{"formula": "orthorhombic B4AlSb3As2", "sg": "#44", "case": "uniaxial strain ∥ [001]: +2.25%, transverse dimensions constant", "xc": "HSE", "theoretical energy gap [eV]": 0.00}